Within rev-vdW-DF2, the band of the O-H stretch of OH bonded to Hf (one mode per cell) at the reacting site after the step Hf-O-H* + Hf(NMe2)4 → Hf-O-Hf(NMe2)3* + HNMe2 (earlier: HfCl4 binds at O-H and loses Cl as HCl, then H2O replaces the grafted group's Cl with OH, releasing HCl (three times)) on α-cristobalite SiO₂(101) slab bearing 4.9 single silanols (≡Si-OH) per square nanometer of surface (in-plane cell area of 1.6 nm²) (remark: not checked against measurements; the product may have lower forms) is found to have an IIR per cell (E ⊥ surface) of 14 km/mol.